DFT results

SiH3(NMe2) adsorbed on bare In0.5Ga0.5As(110) (coverage 0.69 per nm², intact) was studied in RPBE-D3//r2SCAN+rVV10 (remark: the same calculation in r2SCAN+rVV10 missed its lab check; the alloy is an ordered stand-in), where its ΔE$_{ads}$ (negative means binding) equals -0.72 eV.

the reactant complex (RC) for the ligand-exchange reaction NbF$_{5}$ + SiH$_{3}$N(CH$_{3}$)$_{2}$ → Nb(N(CH$_{3}$)$_{2}$)F$_{4}$ + SiH$_{3}$F in the gas phase (singlet) was studied in PBE0-D3(BJ)//ωB97X-D3(BJ) (remark: not checked against measurements), where its enthalpy relative to the separated reactants at 298 K equals -97.0 kJ/mol.